Calculated properties

tetragonal lanthanum silicide La2Si [I4/mmm], (110) face by r2SCAN -> work function 3.0 eV
WNi2 [Immm], (001) surface, no spin by r2SCAN -> work function 5.2 eV
orthorhombic hafnium titanium nitride Hf3TiN2 [Amm2], (010) face by r2SCAN -> work function 3.6 eV
tetragonal intermetallic ScZnGa2 [P4/mmm], (111) face by r2SCAN -> work function 4.2 eV
triclinic intermetallic Mg2Ag6Ga3 [P-1], (011) face by r2SCAN -> work function 4.0 eV
Li2PtSb [F-43m], (110) surface by r2SCAN+rVV10 -> work function 4.1 eV
orthorhombic cerium copper germanide CeCuGe2 [Cmcm], (001) face by r2SCAN -> work function 3.8 eV
RuIr2 [Immm], (010) surface by r2SCAN -> work function 4.8 eV
rhombohedral intermetallic Ca3Ag2Al7 [R-3m], (0001) face by r2SCAN -> work function 2.9 eV
monoclinic niobium carbide Nb3C2 [C2/m], (010) face by r2SCAN -> work function 3.9 eV
tetragonal thorium copper silicide ThCu2Si2 [I4/mmm], (104) face by r2SCAN -> work function 3.7 eV
VRh [Cmmm], (111) surface by r2SCAN -> work function 4.2 eV
orthorhombic iron iridium oxide FeIrO4 [Cmmm], (010) face by r2SCAN -> work function 6.6 eV
orthorhombic intermetallic DyPdSn [Pnma], (201) face by r2SCAN -> work function 3.6 eV
cubic intermetallic TmIr2 [Fd-3m], (211) face by r2SCAN -> work function 4.2 eV
monoclinic scandium hafnium carbide Sc5HfC4 [C2/m], (401) face by r2SCAN -> work function 3.3 eV
MgRu2O6 [P42/mnm], (110) surface by r2SCAN -> work function 6.6 eV
tetragonal intermetallic ZrGa2 [I41/amd], (118) face by r2SCAN+rVV10 -> work function 4.2 eV
tetragonal intermetallic NiPtAl2 [P4/mmm], (103) face, spin-restricted by r2SCAN -> work function 4.6 eV
trigonal ruthenium iridium silicide RuIr2Si2 [P-3m1], (0001) face by r2SCAN -> work function 4.9 eV
B2 AlY, (310) face by r2SCAN -> work function 3.4 eV
Cu3Au-type Ir3V, (110) face by r2SCAN -> work function 4.6 eV
orthorhombic intermetallic ZrNb2Tc [Immm], (101) face by r2SCAN -> work function 3.6 eV
tetragonal intermetallic W11Al4 [P42/mnm], (310) face by r2SCAN -> work function 4.5 eV